Compound & Symmetry & Functional & Result \\
\hline
α-MoTe2 & - & AMSET (on HSE06's bands) & electron mobility in the photodiode 714.0 cm2/V·s; hole mobility in the photodiode 289.8 cm2/V·s \\
silver zinc indium sulfide (AgZn2InS4) & I-42m, tetragonal & AMSET without the carriers' screening of phonons (r²SCAN's bands fitted to HSE06's, with spin-orbit coupling) & fraction of electron scattering due to polar phonons in the pure crystal at 900 K 95 %; best-to-worst-axis S²σ ratio at 900 K from AMSET, at the electron concentration that maximizes the best-axis S²σ 1.0; AMSET-calculated best-axis power factor (PF) at 900 K, maximized over electron concentration 4.7 μW/(cm K²); σ (AMSET, ne = 10¹⁹ cm⁻³, T = 900 K) 72 S/cm; μe (n = 10¹⁹ cm⁻³, 900 K, AMSET) 45 cm2/V·s \\
antifluorite Ag2Te & Fm-3m, cubic & r²SCAN+rVV10 & magnetic moment per atom 0.0 Bohr magnetons per atom \\
calcium magnesium arsenide (CaMg2As2) & P-3m1, trigonal & MPB, on r²SCAN+rVV10 with the gap of HSE06 & smallest distance between the centers of two waveguides for 1550 nm light 1311 nm \\